First-principles data

| formula | symmetry | method | result |
|---|---|---|---|
| SrMg2Ag | No. 63 | r2SCAN, with faces that PET-OMat relaxed and DFT didn't | E_f of a 5 nm particle (ML-relaxed slabs, no DFT relaxation) -0.083 eV/atom |
| InSBr | Pmmn | optB86b-vdW | D_calc 4.76 g/cm³; energy relative to competing phases 13 meV atom⁻¹ |
| Ni2B | No. 225 | r²SCAN | minimum over directions of the r2SCAN phonon-limited resistivity ρ at 300 K 5.72 uOhm cm; r2SCAN electrical resistivity anisotropy ratio (max/min) 1; Ziman resistivity ρe-ph at T = 77 K (r²SCAN) 0.69 uOhm cm; r2SCAN phonon-limited TCR at 300 K 0.40 % per K; electron momentum relaxation time at 300 K (Drude model) 21.8 fs; ħω_p (r²SCAN) 6.26 eV |
| SrPb3O6 | No. 146 | r2SCAN, of the electrons alone, at long wavelengths | refractive index 2.618; refractive index anisotropy (Δn) 0.161 |
| ZnAuVO4 | No. 82 | r²SCAN | D_calc 5.88 g/cm³; energy relative to competing phases 205 meV atom⁻¹; cohesive energy (E_coh) 4.57 eV/atom |
| LaRhP | No. 194 | PBEsol | ωln 10.5 meV; London magnetic penetration depth of the defect-free crystal 70 nm; coherence length ξ of the defect-free superconductor 13 nm; spread of SC gap Δ(k) over the FS 28 %; electron–phonon coupling constant times mean square phonon energy 287 meV² |
| ThHg | No. 123 | isotropic Eliashberg theory in PBEsol | isotropic Migdal–Eliashberg critical temperature 0.4 K |
| Si4CH3Cl | No. 143 | HSE06+D3 | ΔHf -0.26 eV/atom |
| MgGe | No. 123 | r²SCAN | D_calc 4.29 g/cm³; energy relative to competing phases 219 meV atom⁻¹; cohesive energy (E_coh) 2.84 eV/atom; DOS at EF 0.34 per eV per atom |
| BaTb2NiO5 | No. 71 | r²SCAN | orientationally averaged coefficient of linear thermal expansion αL at 300 K from fully quasiharmonic r²SCAN calculations 12.1 ppm/K; degree of cancellation of the positive thermal expansivity contribution by negative-γ phonon modes at T = 300 K (r2SCAN meta-GGA) 0.0 % |
| ZnPtTe3 | R3m | the learned potential PET-MAD, at its own relaxed structure and not DFT's | MLIP-optimized volume 27.37 Å^3/atom; formation energy after relaxation with a machine-learned potential only -0.446 eV/atom; MLIP E_hull (MLIP-relaxed structure) 65 meV atom⁻¹ |
| OsCu2Be3 | P4/mmm | r²SCAN | mean atomic volume 10.1 Å^3/atom |